| crystal | space group | case | method | remark | result |
|---|---|---|---|---|---|
| In2GaBP4 | Pm | As substituting for P (site 4 of 4), 1 in 16 | r²SCAN | - | unit cell dimension a 6.689 Å; lattice constant b 3.877 Å; lattice constant c 6.792 Å; doped-site bond distance d_avg, averaged over the 4 nearest neighbours 2.497 Å; per-atom volume change ΔV/V0 0.736 % |
| Na₃Tl₂Br₅ | C2/m | - | PBEsol | doubtful | conduction-band effective mass 0.67 m_0 |
| ordered Si₀.₇₅Ge₀.₂₅O₂ | P2₁2₁2 | - | PET-OMat-S (machine-learned potential) | - | volume 15.3 Å³ per atom |
| Y₂ScCu₃ | P4/mmm | neutral missing Y atom, supercell of 24 atoms | PBEsol | - | D(E) averaged from about 0.4 eV below to about 0.4 eV above EF 0.791 states/eV per atom |